Calculated properties

Crystal; Symmetry; Method; Density [g/cm³]; Mean distance to the nearest neighbour [Å]; Lattice constant a [Å]; Lattice constant c [Å]; Mean distance from the La site to its 10 nearest neighbours [Å]
La₄SnP; P4/mmm; r2SCAN; 5.905; 3.129; 5.172; 7.416; 3.478